Calculations on non-crystalline Sb31Te69 with r2SCAN with HSE06's shift (remark: a learned potential made the glass) yield a refractive index at 1550 nm of 5.055. Calculations on non-crystalline Ge12Sb51Se37 with r2SCAN with HSE06's shift (remark: a learned potential made the glass) yield a refractive index at 1550 nm of 4.565. Calculations on amorphous Ge20As13Te67 with r2SCAN with HSE06's shift (remark: a learned potential made the glass) yield a refractive index at 1550 nm of 4.240. Calculations on non-crystalline Si15Sb9Te76 with r2SCAN with HSE06's shift (remark: a learned potential made the glass) yield a refractive index at 1550 nm of 3.988. With r2SCAN with HSE06's shift, we obtain for non-crystalline Ge35Sb5Te60 (remark: a learned potential made the glass) a refractive index at 1550 nm of 4.822. Calculations on non-crystalline As18Sb24Se58 with r2SCAN with HSE06's shift (remark: a learned potential made the glass) yield a refractive index at 1550 nm of 3.115. Calculations on non-crystalline Sb17Te67Se16 with r2SCAN with HSE06's shift (remark: a learned potential made the glass) yield a refractive index at 1550 nm of 4.760. Calculations on non-crystalline Ge30Se70 (at.%) with r2SCAN with HSE06's shift (remark: a learned potential made the glass) yield a refractive index at 1550 nm of 2.399. Calculations on non-crystalline Ge23Te66Se11 with r2SCAN with HSE06's shift (remark: a learned potential made the glass) yield a refractive index at 1550 nm of 4.175. With r2SCAN with HSE06's shift, we obtain for non-crystalline Ge46Te27Se27 (remark: a learned potential made the glass) a refractive index at 1550 nm of 4.155. With r2SCAN with HSE06's shift, we obtain for non-crystalline Ge14As31Te55 (remark: a learned potential made the glass) a refractive index at 1550 nm of 4.256. With r2SCAN with HSE06's shift, we obtain for amorphous Ge15Se68Te17 (remark: a learned potential made the glass) a refractive index at 1550 nm of 2.841. With r2SCAN with HSE06's shift, we obtain for non-crystalline Ge17Sb8Se75 (remark: a learned potential made the glass) a refractive index at 1550 nm of 2.633. Calculations on non-crystalline Sb58Se27S15 with r2SCAN with HSE06's shift (remark: a learned potential made the glass) yield a refractive index at 1550 nm of 4.399. Calculations on non-crystalline P10Se90 (at.%) with r2SCAN with HSE06's shift (remark: a learned potential made the glass) yield a refractive index at 1550 nm of 2.713. Calculations on non-crystalline Ge29Sb31Te27Se13 with r2SCAN with HSE06's shift (remark: a learned potential made the glass) yield a refractive index at 1550 nm of 4.906.